Computed values

reaction Al(iPr-amd)Cl* → Al(iPr-amd)* + Cl* on Al-terminated NiAl(100), iPr-amd: N,N'-diisopropylacetamidinate / harmonic transition-state theory on RPBE//rev-vdW-DF2 / log10(k1/s⁻¹), forward step, T = 200 °C 5.2 / log10(k1/s⁻¹), forward step, T = 300 °C 6.5 / log10(k1/s⁻¹), forward step, T = 400 °C 7.4 / log10 of the reverse rate coefficient in s⁻¹ per surface site at 300 °C, for unit coverages of the reacting species 7.5
H2* + Cl* → HCl* + H* on Mo(321) predosed to 7.2 Cl per nm², periodic surface cell of 1.11 square nanometres / harmonic transition-state theory on r2SCAN+rVV10//rev-vdW-DF2 (remark: the same calculation in rev-vdW-DF2 missed its lab check on clean surfaces' barriers; the barrier may be too high, as the path starts above the reactants' lowest state) / log10 of the forward rate constant in site⁻¹ s⁻¹ at 200 °C and unit coverages -4.9 / log10 of the forward rate constant in site⁻¹ s⁻¹ at 300 °C and unit coverages -1.8 / log10 of the forward rate constant in site⁻¹ s⁻¹ at 400 °C and unit coverages 0.3 / log10 of the reverse rate coefficient in s⁻¹ per surface site at 300 °C, for unit coverages of the reacting species 7.2